Simulation summary

Calculations on Rb3Mg2CdF9 [P-3m1] with r²SCAN shifted to the HSE06 gap yield a long-wavelength limit of the optical refractive index n_∞ of 1.47, a high-frequency dielectric constant ε_∞ of 2.16, a RI at 589 nm of 1.48, a long-wavelength birefringence of 0.001, an optical birefringence at 589 nm of 0.001 and an Abbe number of 100.
With r²SCAN+U shifted to the HSE06 gap, we obtain for Li3FeRhO5 [P-1] a long-wavelength limit of the optical refractive index n_∞ of 2.60, a high-frequency dielectric constant ε_∞ of 6.78, a RI at 589 nm of 2.05, a long-wavelength birefringence of 0.591, an optical birefringence at 589 nm of 0.771 and a lowest photon energy with direct absorption coefficient α_dir ≥ 1 μm⁻¹ of 1.78 eV.
Calculations on BaAuF6 [P-1] with r²SCAN shifted to the HSE06 gap yield a long-wavelength limit of the optical refractive index n_∞ of 1.80, a high-frequency dielectric constant ε_∞ of 3.26, a RI at 589 nm of 1.91, a long-wavelength birefringence of 0.183, an optical birefringence at 589 nm of 0.340 and a lowest photon energy with direct absorption coefficient α_dir ≥ 1 μm⁻¹ of 2.65 eV.
With r²SCAN+rVV10 shifted to the HSE06 gap, we obtain for PtAuCl4 [P-1] a long-wavelength limit of the optical refractive index n_∞ of 2.52, a high-frequency dielectric constant ε_∞ of 6.37, a RI at 589 nm of 1.63, a long-wavelength birefringence of 1.252, an optical birefringence at 589 nm of 1.147 and a lowest photon energy with direct absorption coefficient α_dir ≥ 1 μm⁻¹ of 1.59 eV.